r2SCAN run on amorphous InGaZnO4 of low density (5.24 g/cm³), Zn atom (bonded to 4 O; 3.88 Å from the defect) at interstitial H (charge -1; as H on metal; nearest metals Zn at 1.6 Å, Zn at 1.8 Å, Zn at 3.3 Å, Ga at 3.4 Å and Ga at 3.7 Å) (remark: not checked against measurements; a learned potential made the glass; usually not the lowest form at this charge; without the cell's charged background, about 0.2 eV higher per unit of positive charge; with the core hole its sign may differ) finished: initial-state Zn 1s binding-energy shift (relative to its element's mean in the defect-free film) = -0.34 eV, initial-state Zn 1s binding-energy shift (relative to the same atom without the defect) = 0.04 eV
r2SCAN run on amorphous In-Ga-Zn-O (In:Ga:Zn = 5:1:6), Zn atom (bonded to 4 O; 3.62 Å from the defect) at an O vacancy (charge 0; the missing O was bonded to 2 In, 1 Ga and 1 Zn; nearest metals Ga at 1.6 Å, In at 1.8 Å, Zn at 2.3 Å, In at 2.7 Å and In at 3.5 Å) (remark: not checked against measurements; a learned potential made the glass; with the core hole its sign may differ) finished: initial-state Zn 1s binding-energy shift (relative to its element's mean in the defect-free film) = 0.16 eV, initial-state Zn 1s binding-energy shift (relative to the same atom without the defect) = -0.11 eV
r2SCAN run on amorphous In-Ga-Zn oxide (In:Ga:Zn = 1:1:2), Zn atom (bonded to 4 O; 3.83 Å from the defect) at an O vacancy holding two H (charge 0; as two H on metals; the missing O was bonded to 1 In, 1 Ga and 2 Zn; nearest metals In at 1.9 Å, Zn at 2.4 Å, Zn at 2.4 Å, Ga at 2.7 Å and Zn at 3.4 Å) (remark: not checked against measurements; a learned potential made the glass; includes a lasting rearrangement of the glass; with the core hole its sign may differ) finished: initial-state Zn 1s binding-energy shift (relative to its element's mean in the defect-free film) = -0.16 eV, initial-state Zn 1s binding-energy shift (relative to the same atom without the defect) = 0.17 eV
r2SCAN run on amorphous In-Ga-Zn-O (In:Ga:Zn = 1:3:6), Zn atom (bonded to 4 O; 3.50 Å from the defect) at an O vacancy holding one H (charge -1; as H on metal; the missing O was bonded to 1 In, 1 Ga and 1 Zn; nearest metals Ga at 2.1 Å, Zn at 2.3 Å, Zn at 3.1 Å, In at 3.4 Å and Zn at 3.5 Å) (remark: not checked against measurements; a learned potential made the glass; it may ionize in a larger cell; metals trap two of the electrons, and in HSE06 such forms are almost never as stable as charge +1; without the cell's charged background, about 0.2 eV higher per unit of positive charge; with the core hole its sign may differ) finished: initial-state Zn 1s binding-energy shift (relative to its element's mean in the defect-free film) = -0.17 eV, initial-state Zn 1s binding-energy shift (relative to the same atom without the defect) = -0.10 eV
r2SCAN run on amorphous In-Ga-Zn-O (In:Ga:Zn = 2:1:3), Zn atom (bonded to 5 O; 3.42 Å from the defect) at an O vacancy holding one H (charge -1; as H on metal; the missing O was bonded to 1 In, 1 Ga and 2 Zn; nearest metals In at 1.9 Å, Ga at 1.9 Å, Zn at 2.4 Å, Zn at 2.4 Å and Zn at 3.4 Å) (remark: not checked against measurements; a learned potential made the glass; it may ionize in a larger cell; metals trap two of the electrons, and in HSE06 such forms are almost never as stable as charge +1; without the cell's charged background, about 0.2 eV higher per unit of positive charge; with the core hole its sign may differ) finished: initial-state Zn 1s binding-energy shift (relative to its element's mean in the defect-free film) = 0.01 eV, initial-state Zn 1s binding-energy shift (relative to the same atom without the defect) = -0.08 eV
r2SCAN run on amorphous In-Ga-Zn oxide (In:Ga:Zn = 5:1:3), Zn atom (bonded to 5 O; 3.30 Å from the defect) at interstitial H (charge +1; as a hydroxyl; nearest metals Zn at 2.3 Å, In at 2.6 Å, In at 2.7 Å, In at 2.7 Å and Zn at 3.0 Å) (remark: not checked against measurements; a learned potential made the glass; without the cell's charged background, about 0.2 eV higher per unit of positive charge; with the core hole its sign may differ) finished: initial-state Zn 1s binding-energy shift (relative to its element's mean in the defect-free film) = 0.09 eV, initial-state Zn 1s binding-energy shift (relative to the same atom without the defect) = 0.06 eV
r2SCAN run on amorphous In-Ga-Zn-O (In:Ga:Zn = 1:1:4), Zn atom (bonded to 4 O; 3.53 Å from the defect) at an O vacancy holding one H (charge -1; as H on metal; the missing O was bonded to 4 Zn; nearest metals Zn at 1.9 Å, Zn at 2.1 Å, Zn at 2.1 Å, Zn at 2.8 Å and Zn at 3.0 Å) (remark: not checked against measurements; a learned potential made the glass; it may ionize in a larger cell; metals trap two of the electrons, and in HSE06 such forms are almost never as stable as charge +1; without the cell's charged background, about 0.2 eV higher per unit of positive charge; with the core hole its sign may differ) finished: initial-state Zn 1s binding-energy shift (relative to its element's mean in the defect-free film) = 0.34 eV, initial-state Zn 1s binding-energy shift (relative to the same atom without the defect) = 0.06 eV
r2SCAN run on amorphous Ga-Zn mixed oxide with a molar Ga-to-Zn ratio of 1:2, Zn atom (neighbours O at 2.00, 2.02, 2.12, 2.16 and 2.17 Å; nearest metal Zn at 2.82 Å), defect-free, melt-quenched sample 2 (remark: not checked against measurements; a learned potential made the glass) finished: initial-state Zn 1s binding-energy shift (relative to its element's mean in the defect-free film) = -0.07 eV
r2SCAN run on amorphous In-Ga-Zn oxide (In:Ga:Zn = 3:2:1), Zn atom (bonded to 4 O; to 5 O without the defect; 3.18 Å from the defect) at an O vacancy holding two H (charge +2; as one H on metal and a hydroxyl; the missing O was bonded to 2 In and 1 Zn; nearest metals In at 1.9 Å, Zn at 2.3 Å, In at 2.6 Å, Ga at 2.9 Å and Ga at 3.3 Å) (remark: not checked against measurements; a learned potential made the glass; without the cell's charged background, about 0.2 eV higher per unit of positive charge; with the core hole its sign may differ) finished: initial-state Zn 1s binding-energy shift (relative to its element's mean in the defect-free film) = -0.31 eV, initial-state Zn 1s binding-energy shift (relative to the same atom without the defect) = 0.42 eV
r2SCAN run on amorphous In-Ga-Zn oxide (In:Ga:Zn = 4:1:1), Zn atom (bonded to 4 O; 3.67 Å from the defect) at an O vacancy (charge +2; the missing O was bonded to 3 In and 1 Ga; nearest metals Ga at 1.6 Å, In at 2.1 Å, In at 2.5 Å, In at 2.8 Å and In at 3.3 Å) (remark: not checked against measurements; a learned potential made the glass; without the cell's charged background, about 0.2 eV higher per unit of positive charge; with the core hole its sign may differ) finished: initial-state Zn 1s binding-energy shift (relative to its element's mean in the defect-free film) = 0.17 eV, initial-state Zn 1s binding-energy shift (relative to the same atom without the defect) = 0.45 eV
r2SCAN run on amorphous In-Zn mixed oxide with a molar In-to-Zn ratio of 1:3, Zn atom (bonded to 5 O; 3.76 Å from the defect) at an O vacancy (charge +2; the missing O was bonded to 2 In and 2 Zn; nearest metals In at 1.6 Å, Zn at 2.8 Å, In at 2.8 Å, Zn at 3.2 Å and Zn at 3.2 Å) (remark: not checked against measurements; a learned potential made the glass; includes a lasting rearrangement of the glass; without the cell's charged background, about 0.2 eV higher per unit of positive charge; with the core hole its sign may differ) finished: initial-state Zn 1s binding-energy shift (relative to its element's mean in the defect-free film) = 0.50 eV, initial-state Zn 1s binding-energy shift (relative to the same atom without the defect) = 0.26 eV
r2SCAN run on amorphous In-Ga-Zn-O (In:Ga:Zn = 1:3:2), Zn atom (bonded to 4 O; 3.75 Å from the defect) at an O vacancy (charge +2; the missing O was bonded to 3 Ga; nearest metals Ga at 2.3 Å, Ga at 2.6 Å, Ga at 2.8 Å, Ga at 2.8 Å and Zn at 2.9 Å) (remark: not checked against measurements; a learned potential made the glass; without the cell's charged background, about 0.2 eV higher per unit of positive charge; with the core hole its sign may differ) finished: initial-state Zn 1s binding-energy shift (relative to its element's mean in the defect-free film) = -0.17 eV, initial-state Zn 1s binding-energy shift (relative to the same atom without the defect) = 0.03 eV
r2SCAN run on amorphous Ga-Zn mixed oxide with a molar Ga-to-Zn ratio of 1:5, Zn atom (bonded to 3 O; to 4 O without the defect; 3.90 Å from the defect) at an O vacancy holding one H (charge -1; as H on metal; the missing O was bonded to 4 Zn; nearest metals Zn at 1.8 Å, Zn at 1.8 Å, Zn at 2.2 Å, Zn at 2.7 Å and Zn at 3.3 Å) (remark: not checked against measurements; a learned potential made the glass; metals trap two of the electrons, and in HSE06 such forms are almost never as stable as charge +1; without the cell's charged background, about 0.2 eV higher per unit of positive charge; with the core hole its sign may differ) finished: initial-state Zn 1s binding-energy shift (relative to its element's mean in the defect-free film) = -0.01 eV, initial-state Zn 1s binding-energy shift (relative to the same atom without the defect) = 0.58 eV
r2SCAN run on amorphous In-Ga-Zn-O (In:Ga:Zn = 1:2:1), Zn atom (bonded to 4 O; 2.58 Å from the defect) at an O vacancy holding two H (charge +2; as one H on metal and a hydroxyl; the missing O was bonded to 2 In, 1 Ga and 1 Zn; nearest metals Zn at 2.0 Å, Ga at 2.1 Å, In at 2.5 Å, In at 2.9 Å and Ga at 3.2 Å) (remark: not checked against measurements; a learned potential made the glass; without the cell's charged background, about 0.2 eV higher per unit of positive charge; with the core hole its sign may differ) finished: initial-state Zn 1s binding-energy shift (relative to its element's mean in the defect-free film) = -0.32 eV, initial-state Zn 1s binding-energy shift (relative to the same atom without the defect) = 0.04 eV